Computed values

DD-PBE0 on HSE06 geometries run on diamond cubic Si in Fd-3m, nearest-neighbor Zn(Si)–Zn(Si) pair, charge +1, spin 1/2, about C2h symmetry (remark: probably depends on the cell's size; sensitive to the k-mesh) finished: net spin on all the Si atoms = 0.90 electrons, net spin on all the Zn atoms = 0.10 electrons